When the (11-20) surface of W2MoSiC4 (P3m1) (4.7 Å film) is calculated with HISS+SOC, the computed band gap Eg is 0.51 eV.

We ran DFT-PBEsol on a neutral Pd-on-Fe antisite defect (next to 6 Ni, 2 Pd and 4 Pt) in monoclinic Ni₄PdPt₄Fe₃ (#6) (24-site supercell) and found that its electronic density of states near the Fermi level (within about 0.4 eV) is 0.943 states/eV per atom, its spin polarization near the Fermi level is -39.83 %, its total magnetic moment per cell is 23.99 μB and its maximum spin magnetic moment on a single atom is 3.088 μB.

When a (010) film of PdZn5 (about 12 Å thick, with Mg for the outermost Zn) is calculated with OFR2 (remark: doubtful), the electronic density of states near the Fermi level (within about 0.2 eV) is 0.304 states/eV per atom.

When Al on the Ga site in tetragonal Ga₄Pd₃Ba (#123) (1/16 substitution) is calculated with DFT-PBEsol, the electronic density of states near the Fermi level (within about 0.4 eV) is 0.458 states/eV per atom.

We ran AM05 on a (110) film of PtCo₂ (t_film ≈ 7 Å, surface ∥ parent {100}_cubic, outermost Co → Rh) and found that its electronic density of states near the Fermi level (within about 0.2 eV) is 1.514 states/eV per atom, its spin polarization near the Fermi level is -13.60 % and its maximum spin magnetic moment on a single atom is 1.758 μB.

We ran DFT-r2SCAN on tetragonal PoGa₂Se₄ (#87) and found that its mean atomic volume is 27.6 Å³/atom.

We ran DFT-PBEsol on trigonal Hg₂BeTe₃ (#156) and found that its G_VRH is 16.74 GPa, its Hill-averaged Young's modulus is 44.74 GPa, its elastic stiffness constant C11 is 64.86 GPa, its elastic stiffness constant C12 is 31.37 GPa and its elastic stiffness constant C13 is 32.74 GPa.

We ran DFT-HSE06 on a neutral missing Sn atom in triclinic Sn₂Pd₁₃ (#2) (30-site supercell) and found that its electronic density of states near the Fermi level (within about 0.4 eV) is 0.835 states/eV per atom.